Computed values

[r2SCAN] amorphous InGaZnO4 (cooled at 270 K/ps), Ga atom (bonded to 4 O; 3.33 Å from the defect) at an O vacancy holding one H (charge -1; as H on metal; the missing O was bonded to 2 In, 1 Ga and 1 Zn; nearest metals Zn at 1.8 Å, In at 1.8 Å, Ga at 1.9 Å, In at 2.7 Å and Ga at 3.3 Å) (remark: such values missed their lab check; a learned potential made the glass; it may ionize in a larger cell; metals trap two of the electrons, and in HSE06 such forms are almost never as stable as charge +1; includes a lasting rearrangement of the glass): quadrupole coupling C_Q of ⁷¹Ga = 17.2 MHz, field-gradient asymmetry η = 0.52